compound; space group; theory; result
CdLi2GeS4; No. 31; r²SCAN; "Ge rms displacement from equilibrium along a, ⟨u_a²⟩^(1/2), at 298 K 0.098 angstrom; rms displacement u_rms of Ge along [010] at T = 298 K 0.104 angstrom; rms thermal displacement of Ge atoms parallel to c at 298 K 0.103 angstrom; S rms displacement from equilibrium along a, ⟨u_a²⟩^(1/2), at 298 K 0.115 angstrom; rms displacement u_rms of S along [010] at T = 298 K 0.117 angstrom; rms thermal displacement of S atoms parallel to c at 298 K 0.117 angstrom"
K3AuSe2; R-3c; r2SCAN+rVV10; "rms thermal displacement of K atoms parallel to c at 298 K 0.168 angstrom; rms vibrational amplitude of potassium in a direction perpendicular to c at 298 K 0.165 angstrom; rms thermal displacement of Au atoms parallel to c at 298 K 0.131 angstrom; rms vibrational amplitude of gold in a direction perpendicular to c at 298 K 0.152 angstrom; rms thermal displacement of Se atoms parallel to c at 298 K 0.131 angstrom; rms vibrational amplitude of selenium in a direction perpendicular to c at 298 K 0.161 angstrom"
Sc5As4Te; No. 71; r²SCAN; "Sc rms displacement from equilibrium along a, ⟨u_a²⟩^(1/2), at 298 K 0.083 angstrom; rms displacement u_rms of Sc along [010] at T = 298 K 0.086 angstrom; rms thermal displacement of Sc atoms parallel to c at 298 K 0.083 angstrom; As rms displacement from equilibrium along a, ⟨u_a²⟩^(1/2), at 298 K 0.073 angstrom; rms displacement u_rms of As along [010] at T = 298 K 0.077 angstrom; rms thermal displacement of As atoms parallel to c at 298 K 0.074 angstrom"
GeSiSe3; No. 12; r2SCAN+rVV10; "Ge rms displacement from equilibrium along a, ⟨u_a²⟩^(1/2), at 298 K 0.128 angstrom; rms displacement u_rms of Ge along [010] at T = 298 K 0.140 angstrom; rms thermal displacement of Ge atoms parallel to c at 298 K 0.155 angstrom; Si rms displacement from equilibrium along a, ⟨u_a²⟩^(1/2), at 298 K 0.106 angstrom; rms displacement u_rms of Si along [010] at T = 298 K 0.096 angstrom; rms thermal displacement of Si atoms parallel to c at 298 K 0.127 angstrom"
Ni2Sr3O5; No. 71; r2SCAN+U; "O rms displacement from equilibrium along a, ⟨u_a²⟩^(1/2), at 298 K 0.100 angstrom; rms displacement u_rms of O along [010] at T = 298 K 0.070 angstrom; rms thermal displacement of O atoms parallel to c at 298 K 0.073 angstrom"
SmRbS2; No. 166; r2SCAN+rVV10; "rms thermal displacement of Rb atoms parallel to c at 298 K 0.109 angstrom; rms vibrational amplitude of rubidium in a direction perpendicular to c at 298 K 0.129 angstrom; rms thermal displacement of Sm atoms parallel to c at 298 K 0.096 angstrom; rms vibrational amplitude of samarium in a direction perpendicular to c at 298 K 0.083 angstrom; rms thermal displacement of S atoms parallel to c at 298 K 0.095 angstrom; rms vibrational amplitude of sulfur in a direction perpendicular to c at 298 K 0.093 angstrom"
Al2GeO5; No. 63; r²SCAN; "Al rms displacement from equilibrium along a, ⟨u_a²⟩^(1/2), at 298 K 0.057 angstrom; rms displacement u_rms of Al along [010] at T = 298 K 0.062 angstrom; rms thermal displacement of Al atoms parallel to c at 298 K 0.065 angstrom; Ge rms displacement from equilibrium along a, ⟨u_a²⟩^(1/2), at 298 K 0.055 angstrom; rms displacement u_rms of Ge along [010] at T = 298 K 0.057 angstrom; rms thermal displacement of Ge atoms parallel to c at 298 K 0.053 angstrom"
Ca5FeO6; C2/m; r2SCAN+U; "O rms displacement from equilibrium along a, ⟨u_a²⟩^(1/2), at 298 K 0.077 angstrom; rms displacement u_rms of O along [010] at T = 298 K 0.080 angstrom; rms thermal displacement of O atoms parallel to c at 298 K 0.077 angstrom"
AgCs2F4; No. 64; r²SCAN; "Cs rms displacement from equilibrium along a, ⟨u_a²⟩^(1/2), at 298 K 0.127 angstrom; rms displacement u_rms of Cs along [010] at T = 298 K 0.153 angstrom; rms thermal displacement of Cs atoms parallel to c at 298 K 0.153 angstrom; Ag rms displacement from equilibrium along a, ⟨u_a²⟩^(1/2), at 298 K 0.116 angstrom; rms displacement u_rms of Ag along [010] at T = 298 K 0.108 angstrom; rms thermal displacement of Ag atoms parallel to c at 298 K 0.108 angstrom"
LiNb3O8; P21/c; r²SCAN; "Li rms displacement from equilibrium along a, ⟨u_a²⟩^(1/2), at 298 K 0.159 angstrom; rms displacement u_rms of Li along [010] at T = 298 K 0.120 angstrom; rms thermal displacement of Li atoms parallel to c at 298 K 0.145 angstrom; Nb rms displacement from equilibrium along a, ⟨u_a²⟩^(1/2), at 298 K 0.068 angstrom; rms displacement u_rms of Nb along [010] at T = 298 K 0.068 angstrom; rms thermal displacement of Nb atoms parallel to c at 298 K 0.068 angstrom"
protoenstatite (magnesium metasilicate); -; r²SCAN; "O rms displacement from equilibrium along a, ⟨u_a²⟩^(1/2), at 298 K 0.077 angstrom; rms displacement u_rms of O along [010] at T = 298 K 0.087 angstrom; rms thermal displacement of O atoms parallel to c at 298 K 0.077 angstrom"
CrPSeS3; No. 12; r2SCAN+rVV10; "Cr rms displacement from equilibrium along a, ⟨u_a²⟩^(1/2), at 298 K 0.080 angstrom; rms displacement u_rms of Cr along [010] at T = 298 K 0.085 angstrom; rms thermal displacement of Cr atoms parallel to c at 298 K 0.109 angstrom; P rms displacement from equilibrium along a, ⟨u_a²⟩^(1/2), at 298 K 0.079 angstrom; rms displacement u_rms of P along [010] at T = 298 K 0.093 angstrom; rms thermal displacement of P atoms parallel to c at 298 K 0.105 angstrom"
Ta2Ni4O9; No. 165; r2SCAN+U; "rms thermal displacement of Ni atoms parallel to c at 298 K 0.070 angstrom; rms vibrational amplitude of nickel in a direction perpendicular to c at 298 K 0.066 angstrom; rms thermal displacement of Ta atoms parallel to c at 298 K 0.053 angstrom; rms vibrational amplitude of tantalum in a direction perpendicular to c at 298 K 0.062 angstrom; rms thermal displacement of O atoms parallel to c at 298 K 0.076 angstrom; rms vibrational amplitude of oxygen in a direction perpendicular to c at 298 K 0.071 angstrom"
C3H5N9; P-1; r2SCAN+rVV10; "N rms displacement from equilibrium along a, ⟨u_a²⟩^(1/2), at 298 K 0.154 angstrom; rms displacement u_rms of N along [010] at T = 298 K 0.152 angstrom; rms thermal displacement of N atoms parallel to c at 298 K 0.176 angstrom"
YCl3O12; No. 176; r²SCAN; "rms thermal displacement of Y atoms parallel to c at 298 K 0.092 angstrom; rms vibrational amplitude of yttrium in a direction perpendicular to c at 298 K 0.124 angstrom; rms thermal displacement of Cl atoms parallel to c at 298 K 0.123 angstrom; rms vibrational amplitude of chlorine in a direction perpendicular to c at 298 K 0.120 angstrom; rms thermal displacement of O atoms parallel to c at 298 K 0.170 angstrom; rms vibrational amplitude of oxygen in a direction perpendicular to c at 298 K 0.161 angstrom"
FeCrP; No. 62; r²SCAN; "P rms displacement from equilibrium along a, ⟨u_a²⟩^(1/2), at 298 K 0.055 angstrom; rms displacement u_rms of P along [010] at T = 298 K 0.054 angstrom; rms thermal displacement of P atoms parallel to c at 298 K 0.056 angstrom"
BaCo2P2O8; No. 148; r2SCAN+U; "rms thermal displacement of O atoms parallel to c at 298 K 0.096 angstrom; rms vibrational amplitude of oxygen in a direction perpendicular to c at 298 K 0.082 angstrom"
Li2EuGeS4; I-42m; r²SCAN; "rms thermal displacement of S atoms parallel to c at 298 K 0.109 angstrom; rms vibrational amplitude of sulfur in a direction perpendicular to c at 298 K 0.098 angstrom"
RhBa2O4; No. 142; r²SCAN; "rms thermal displacement of Ba atoms parallel to c at 298 K 0.077 angstrom; rms vibrational amplitude of barium in a direction perpendicular to c at 298 K 0.082 angstrom; rms thermal displacement of Rh atoms parallel to c at 298 K 0.062 angstrom; rms vibrational amplitude of rhodium in a direction perpendicular to c at 298 K 0.058 angstrom; rms thermal displacement of O atoms parallel to c at 298 K 0.103 angstrom; rms vibrational amplitude of oxygen in a direction perpendicular to c at 298 K 0.102 angstrom"
GaLaSe2; No. 8; r2SCAN+rVV10; "Se rms displacement from equilibrium along a, ⟨u_a²⟩^(1/2), at 298 K 0.092 angstrom; rms displacement u_rms of Se along [010] at T = 298 K 0.091 angstrom; rms thermal displacement of Se atoms parallel to c at 298 K 0.086 angstrom"
Sr3BiP; Pnma; r2SCAN+rVV10; "P rms displacement from equilibrium along a, ⟨u_a²⟩^(1/2), at 298 K 0.101 angstrom; rms displacement u_rms of P along [010] at T = 298 K 0.107 angstrom; rms thermal displacement of P atoms parallel to c at 298 K 0.108 angstrom"
Cr3GaMn2Se8; No. 166; r²SCAN; "rms thermal displacement of Se atoms parallel to c at 298 K 0.088 angstrom; rms vibrational amplitude of selenium in a direction perpendicular to c at 298 K 0.088 angstrom"
C8H8N2Na2O14U; No. 2; r2SCAN+U; "Na rms displacement from equilibrium along a, ⟨u_a²⟩^(1/2), at 298 K 0.145 angstrom; rms displacement u_rms of Na along [010] at T = 298 K 0.156 angstrom; rms thermal displacement of Na atoms parallel to c at 298 K 0.149 angstrom; U rms displacement from equilibrium along a, ⟨u_a²⟩^(1/2), at 298 K 0.108 angstrom; rms displacement u_rms of U along [010] at T = 298 K 0.099 angstrom; rms thermal displacement of U atoms parallel to c at 298 K 0.103 angstrom"
potassium lead chloride (KPb2Cl5); No. 14; r2SCAN+rVV10; "K rms displacement from equilibrium along a, ⟨u_a²⟩^(1/2), at 298 K 0.154 angstrom; rms displacement u_rms of K along [010] at T = 298 K 0.163 angstrom; rms thermal displacement of K atoms parallel to c at 298 K 0.183 angstrom; Pb rms displacement from equilibrium along a, ⟨u_a²⟩^(1/2), at 298 K 0.133 angstrom; rms displacement u_rms of Pb along [010] at T = 298 K 0.137 angstrom; rms thermal displacement of Pb atoms parallel to c at 298 K 0.137 angstrom"
rhombohedral lithium iron(III) phosphate; -; r2SCAN+U; "rms thermal displacement of O atoms parallel to c at 298 K 0.097 angstrom; rms vibrational amplitude of oxygen in a direction perpendicular to c at 298 K 0.091 angstrom"
NaPr2S2O8F3; No. 15; r²SCAN; "Na rms displacement from equilibrium along a, ⟨u_a²⟩^(1/2), at 298 K 0.152 angstrom; rms displacement u_rms of Na along [010] at T = 298 K 0.117 angstrom; rms thermal displacement of Na atoms parallel to c at 298 K 0.151 angstrom; Pr rms displacement from equilibrium along a, ⟨u_a²⟩^(1/2), at 298 K 0.071 angstrom; rms displacement u_rms of Pr along [010] at T = 298 K 0.071 angstrom; rms thermal displacement of Pr atoms parallel to c at 298 K 0.069 angstrom"
Cu4Zr3Si4; No. 71; r²SCAN; "Zr rms displacement from equilibrium along a, ⟨u_a²⟩^(1/2), at 298 K 0.062 angstrom; rms displacement u_rms of Zr along [010] at T = 298 K 0.080 angstrom; rms thermal displacement of Zr atoms parallel to c at 298 K 0.061 angstrom; Cu rms displacement from equilibrium along a, ⟨u_a²⟩^(1/2), at 298 K 0.090 angstrom; rms displacement u_rms of Cu along [010] at T = 298 K 0.073 angstrom; rms thermal displacement of Cu atoms parallel to c at 298 K 0.092 angstrom"
Gd3CuSiS7; P63; r²SCAN; "rms thermal displacement of Gd atoms parallel to c at 298 K 0.089 angstrom; rms vibrational amplitude of gadolinium in a direction perpendicular to c at 298 K 0.082 angstrom; rms thermal displacement of Cu atoms parallel to c at 298 K 0.130 angstrom; rms vibrational amplitude of copper in a direction perpendicular to c at 298 K 0.088 angstrom; rms thermal displacement of Si atoms parallel to c at 298 K 0.072 angstrom; rms vibrational amplitude of silicon in a direction perpendicular to c at 298 K 0.082 angstrom"
silver titanium phosphate (AgTi2(PO4)3); No. 167; r²SCAN; "rms thermal displacement of O atoms parallel to c at 298 K 0.114 angstrom; rms vibrational amplitude of oxygen in a direction perpendicular to c at 298 K 0.117 angstrom"
SnCr2SrO6; No. 146; r2SCAN+U; "rms thermal displacement of Sr atoms parallel to c at 298 K 0.089 angstrom; rms vibrational amplitude of strontium in a direction perpendicular to c at 298 K 0.069 angstrom; rms thermal displacement of Cr atoms parallel to c at 298 K 0.058 angstrom; rms vibrational amplitude of chromium in a direction perpendicular to c at 298 K 0.054 angstrom; rms thermal displacement of Sn atoms parallel to c at 298 K 0.059 angstrom; rms vibrational amplitude of tin in a direction perpendicular to c at 298 K 0.054 angstrom"
Cs2SiS3; No. 12; r2SCAN+rVV10; "Cs rms displacement from equilibrium along a, ⟨u_a²⟩^(1/2), at 298 K 0.177 angstrom; rms displacement u_rms of Cs along [010] at T = 298 K 0.169 angstrom; rms thermal displacement of Cs atoms parallel to c at 298 K 0.171 angstrom; Si rms displacement from equilibrium along a, ⟨u_a²⟩^(1/2), at 298 K 0.142 angstrom; rms displacement u_rms of Si along [010] at T = 298 K 0.129 angstrom; rms thermal displacement of Si atoms parallel to c at 298 K 0.131 angstrom"
Na2GeS3; P21/c; r²SCAN; "Na rms displacement from equilibrium along a, ⟨u_a²⟩^(1/2), at 298 K 0.176 angstrom; rms displacement u_rms of Na along [010] at T = 298 K 0.170 angstrom; rms thermal displacement of Na atoms parallel to c at 298 K 0.168 angstrom; Ge rms displacement from equilibrium along a, ⟨u_a²⟩^(1/2), at 298 K 0.114 angstrom; rms displacement u_rms of Ge along [010] at T = 298 K 0.112 angstrom; rms thermal displacement of Ge atoms parallel to c at 298 K 0.109 angstrom"